Task: estimate the r2SCAN result for MnBiO3 (space group C2/c) (spin-restricted).
Answer: cell volume per atom 11.2 Å3/atom

Task: estimate the BEEF-vdW result for Pd8Te (space group I4/mmm) (ε_[110] = +1.5%, uniaxial).
Answer: DOS near EF (about ±0.2 eV) 1.037 states/eV per atom